Calculated properties

compound & space group & system & theory & remark & result \\
\hline
Ti-doped ZnO (P63mc, 6.25% of Zn sites substituted, 2.6×10²¹ cm⁻³) & - & periodic array of neutral dopants, at the undoped r2SCAN lattice, no spin-orbit coupling & TASK on r²SCAN geometries & not checked against measurements; dopant states pin the Fermi level, so the carrier count is an estimate & ΔE on doping, lowest split VBM level (majority spin) -0.622 eV; spectral weight of the lowest majority-spin VBM-derived level 8 %; doping-induced shift of the second-lowest level of the split valence band edge (majority spin) -0.025 eV; 2nd-lowest E_v sublevel spectral weight (majority spin) 75 % \\
zinc-blende InP & F-43m & B on In's site, charge 0, Td symmetry, local vibrational mode: the 2nd highest of 2, 3-fold degenerate, in a phonon gap & HSE06 at r²SCAN's lattice & its lab check passed, but had no case like this & harmonic vibrational frequency (64-site supercell, single k-point) 232 cm-1 \\
zinc-blende SiGe & F-43m & interstitial H next to interstitial H, an ordered alloy, charge 0, C2v symmetry, local vibrational mode: the 3rd highest of 4, mainly a rattling of the whole H2 molecule & RPBE at r²SCAN's lattice & - & harmonic vibrational frequency (64-site supercell, single k-point) 707 cm-1 \\
gaseous AlCl2(OH) & - & name: dichloro(hydroxo)aluminium & PBE0-D3(BJ)//ωB97X-D3(BJ) & not checked against measurements & IP_vert 11.48 eV; ionization energy (adiabatic) 11.01 eV; EA (adiabatic) 1.01 eV; anion vertical electron detachment energy (VEDE) 2.30 eV \\
reaction ReO(OH)(g) + e⁻ → Re(OH)(g) + O⁻(g) & - & - & ωB97M-V//ωB97X-D3(BJ) & not checked against measurements & minimum energy thermochemically required for the reaction at 0 K 5.07 eV \\
CN(ads) on RhAl(110) with Al/Rh termination & - & - & r²SCAN+rVV10//rev-vdW-DF2 & the same calculation in rev-vdW-DF2 missed its lab check & formation energy taking CH4(g), NH3(g) and H2(g) as reference states 2.41 eV \\
dissociation of adsorbed MoO2Cl2 into adsorbed MoO2Cl and Cl on Si-precovered Mo(110) (10.7 Si atoms per nm²) & - & 1.12 nm² cell & harmonic transition-state theory on RPBE//rev-vdW-DF2 & may be too fast, as any rise to the separated fragments isn't counted & common logarithm of the reaction probability per molecule striking the surface from the gas at 300 °C -0.1 \\
hafnon (hafnium(IV) silicate) & - & H in an interstitial position, charge 0, spin 1/2, about C2 symmetry, nucleus: Hf with 8 O at 2.11 to 2.29 Å, 2.87 Å from the atom with the most spin, mean of 2 alike & DD-PBE0 on HSE06 geometries & this charge is never the stable one & site spin magnetisation (Voronoi-cell integration) -0.002 electrons \\
a 6-atom Co cluster on bare ZrN(100) & - & lowest form found, unreacted with the surface & r²SCAN+rVV10 & this method missed its lab check; the reference is hcp Co, though this method puts fcc lower & formation energy per metal atom (reference: bulk metal) 1.08 eV \\
interstitial C at the coincidence interface of Al3Sc(111) with Ti-terminated TiN(111) & - & one solute atom per 0.87 nm², matched at 1:4 surface cells, rotated by 0°, TiN strained by -3.4% and -3.4% & r²SCAN & this method missed its lab check; an idealized interface, with no sites tried inside the TiN; the conductor would break within itself first & Rice-Wang embrittlement energy per solute atom, signed negative for embrittlers and positive for cohesion enhancers, solute ending up on the TiN fracture surface -0.20 eV; solute effect on work of separation, ΔW_sep per unit area, solute on the TiN cleavage surface -0.04 J/m2 \\
gallium mononitride (GaN) & - & Zr at the Ga position, charge +1, no free-carrier scattering, averaged over directions & HSE06 (partly with r²SCAN force constants) + T-matrix and Boltzmann transport & the same calculation in r2SCAN missed its lab check on dopants that give free carriers; the defect's scattering is probably a little low; from a small supercell, whose images affect the defect strongly & number density of defects degrading the 300 K lattice thermal conductivity by 10% 1.6e+19 cm⁻³; number density of defects degrading the 300 K lattice thermal conductivity by 50% 2.1e+20 cm⁻³ \\
gaseous RhF2 & - & name: rhodium difluoride & PBE0-D3(BJ)//ωB97X-D3(BJ) & not checked against measurements & IP_vert 10.96 eV; ionization energy (adiabatic) 10.69 eV; EA_v 2.31 eV; EA (adiabatic) 2.42 eV; anion vertical electron detachment energy (VEDE) 2.67 eV \\
Pbcn HfO2 (100) slab in vacuum (6 cation layers) & - & indexed on a 4.9 × 5.7 × 5.2 Å cell, bare & one-shot HSE06 on r²SCAN+rVV10 orbitals and geometries & not checked against measurements & surface energy per unit area (mean of both faces) 1.95 J/m2; energy difference E − E_m (m: bulk monoclinic P21/c phase) 667.6 meV per cation; energy of the parent bulk crystal relative to the bulk monoclinic (P21/c) phase 65.4 meV per cation \\
aqueous [Sr(C2H6O7P2)(H2O)5] & - & square antiprismatic, singlet, ligand bound by 1 alcohol OH and 2 phosphoryl O, protonated at coordinated alcohol O and phosphoryl O ×2; ligand, in any protonation state: 1-hydroxyethane-1,1-diphosphonate & B3LYP-D4/C-PCM with no outer waters & - & O–H distance for the bond involving the most positive hydrogen atom 0.972 Å; ZPE correction 587.1 kJ mol⁻¹; number of atoms coordinated to Sr 8 \\
Al2Pd & #225 & r2SCAN structure & r²SCAN & - & ρ₀ × λ, isotropic constant electron mean free path 7.87 ×10⁻¹⁶ Ω m² \\
stack of monoclinic HfO2(010) between W(110) electrodes with 5.6 more O per nm² & - & interface 1 & LAK & one small model of the interface; the same calculation in HSE06 failed its lab check on electron barriers & hole injection barrier from the electrode Fermi level into the oxide valence band 3.62 eV \\
clean germanium (001) surface with a 2×1 reconstruction & - & reaction AsH2C(CH3)3(g) → AsHC(CH3)3* + H* (dissociative adsorption) at neighbouring atoms of two dimers in one row (bare Ge and bare Ge), 2.56 nm² cell & r²SCAN+rVV10 & - & d(As–Ge) at the TS (bond formed) 2.45 Å; d(H–Ge) at the TS (bond formed) 1.81 Å; d(As–H) at the TS (bond cleaved) 1.88 Å; lower bound on the imaginary vibrational wavenumber of the transition state 770 cm-1 \\
single cadmium atom on free-standing graphene with a divacancy whose 4 rim carbons each carry one H & - & - & HSE06+rVV10 on r²SCAN+rVV10 geometries & not checked against measurements & penetration barrier through the sheet from the landing site 4.04 eV \\
Ti_Pd defect 4.5 Å below the Pd(111) surface & - & - & rev-vdW-DF2 & - & Ti height above the topmost atoms of the clean surface -4.48 Å; off-center displacement of Ti 0.03 Å; nearest-neighbor Ti–Pd distance 2.69 Å; QTAIM charge of Ti 1.49 e; maximum displacement of the host atoms 0.04 Å \\
tetragonal (P42/nmc) Hf0.5Zr0.5O2 with Yb on 18.8% of the cation sites and compensating vacancies on 4.69% of the O sites & - & stress-free, one quasi-random Hf13Zr13Yb6O61 cell & r²SCAN+rVV10 & this method missed its lab check; the polar phase is strongly distorted; nearer to cubic than to tetragonal & energy referenced to the polar Pca21 structure -49.6 meV per formula unit \\
a rearranged form of amorphous Si3N4 with NH2 and NH, after replacing 2.6 NH2 per nm² by Br & - & 1.16 nm² cell & r²SCAN+rVV10 & from a provisional projection; one patch of a glass that a learned potential made & initial-state average ICOHP of the back bonds to N left unbroken, for surface Si that gains 1 added Br neighbours -7.84 eV; ⟨ICOHP⟩ of intact Si–N backbonds, after modification, surface Si with 1 added Br -7.86 eV \\
boron nitride (BN) & #216 & vacancy-H pair (V_B–H_i), in its lowest form at each charge & HSE06 & not checked against measurements & relaxation volume ΔV_rel of the -1 charge state, Fermi energy at the valence band edge 2.3 Å³; V_rel (q = -1, E_F = CBM) 1.8 Å³; minimum dE_f/dε over defect orientations for biaxial tensile strain in the (001) plane, q = -1, E_F at the VBM -127 meV/%; maximum dE_f/dε over defect orientations for biaxial tensile strain in the (001) plane, q = -1, E_F at the VBM -74 meV/%; minimum ∂E_form/∂ε over orientations, uniaxial tension along [110] with lateral relaxation, charge state -1, Fermi level at E_v -89 meV/%; max. dE_f/dε over orientations (uniaxial stress ∥ [110], tensile ε > 0, q = -1, E_F = E_VBM) -28 meV/% \\
AlZr & #63 & vacancy on the Al sublattice & RPBE & the same calculation in r2SCAN missed its lab check on diffusion in compounds & effective E_f of the defect in stoichiometric material at 300 °C 1.99 eV \\
TiSi2 & Cmcm & O trapped at a vacancy of Si, the lowest of the inequivalent Si sites & r²SCAN & not checked against measurements & log10 of the vacancy concentration per host atom required to trap 50% of the O at 100 °C -17.0; log10 of the vacancy concentration per host atom required to trap 50% of the O at 400 °C -9.8; log10 of the vacancy concentration per host atom required to trap 50% of the O at 800 °C -6.4 \\
amorphous Al2O3 & - & one H2 molecule, at one cell's bottleneck, in a ring of 4 Al and 4 O atoms, centred 1.88 Å from the nearest atom of the undisturbed glass, closest contact H to O 1.99 Å & PBE0-D3(BJ) on r²SCAN+rVV10 geometries & not checked against measurements; a learned potential made the glass & permeation activation energy E_P (maximum along the most favorable pathway through the glass, measured from the free gas) 1.92 eV; migration energy E_m (deepest site to the peak of the lowest-barrier path across the glass) 1.79 eV \\
isolated Ti⁰–Nb⁰ atom pair & - & lowest electronic state found, relative to the separate atoms & scalar-relativistic LDA & not checked against measurements & E_int at R = 0.6 Å 871.2 eV; E_int at R = 0.7 Å 514.1 eV; E_int at R = 0.8 Å 297.5 eV; E_int at R = 0.9 Å 173.7 eV; E_int at R = 1 Å 104.0 eV; E_int at R = 1.1 Å 61.15 eV \\
Sc-substituted wurtzite GaN (16.7% cation-site substitution) & - & (0001) film at 0% biaxial strain, one quasi-random Ga40Sc8N48 cell, lowest unconstrained path found for polarization reversal in 48 formula units & LDA & not checked against measurements & polarization switching barrier 104.1 meV per formula unit \\
cubic BAs & F-43m & F on As's site, with the pure elements as reservoirs & r²SCAN with HSE06 band edges & not checked against measurements & energy of defect formation with the Fermi level at the gap centre 1.38 eV; equilibrium charge state for a mid-gap Fermi level 0.00 e \\
the gas-phase reaction AlH2(dmap) → AlH2 + dmap & - & dmap: 1-dimethylamino-2-propoxide & a collision-limit estimate on CCSD(T)//PBE0-D3(BJ) with Lindemann falloff & not checked against measurements & upper bound on the rate constant as log10(k/s⁻¹), 300 °C, 100 Pa N2 -33.9 \\
elementary step SiI2N(CH3)2* → SiIN(CH3)2* + I* on Si-terminated MoSi2(10-11) (hexagonal phase) & - & - & optB88-vdW//rev-vdW-DF2 & the same calculation in rev-vdW-DF2 missed its lab check & activation energy from the adsorbed reactant 0.02 eV \\
anti-post-perovskite NPV3 & - & r2SCAN structure, axes a < c < b & r²SCAN & - & v_F (Fermi-surface average) 3.14 ×10⁵ m/s \\
conversion of aqueous [In(C3H3O4)(H2O)5]²⁺ to [In(C3H2O4)(H2O)4]⁺ and H⁺ accompanied by loss of one H2O & - & ligand, in any protonation state: malonate & DLPNO-CCSD(T)/CBS//B3LYP-D4 plus ωB97M-V/SMD solvation with no outer waters and a literature proton hydration energy & the same calculation in ωB97M-V/SMD missed its lab check; the method's mean absolute error on like measurements is 4.4 log units & pKa (25 °C) -2.3 \\